Calculated properties

1. monoclinic hafnia (space group P2_1/c, monoclinic), Lu_Hf-Sr_Hf: PBE0 (remark: the host may rearrange around Lu_Hf–Sr_Hf(0); the host may rearrange around Lu_Hf–Sr_Hf(-1)) E(0/-) - E_VBM 1.19 eV
2. Bi2WO4(TeO3)2 (space group C2/c, monoclinic), point defect Sn_Bi: HSE E(+/-) - E_VBM 2.05 eV, E_CBM - E(+/-) 1.86 eV